Calculated properties

Within r2SCAN+rVV10, an S atom (bonded to 4 Mo of the surface) of reacted SO2 (split into 2 × O (on Mo) and S (on Mo)) on bare Mo(110) surface (surface coverage 0.89 nm⁻²) (remark: other products may be lower) is found to have a length of the shortest bond from sulfur to surface molybdenum of 2.38 Å, a longest S–Mo(surf) bond length of 2.82 Å and a z coordinate relative to the highest non-hydrogen atom of the slab without adsorbate of 1.7 Å.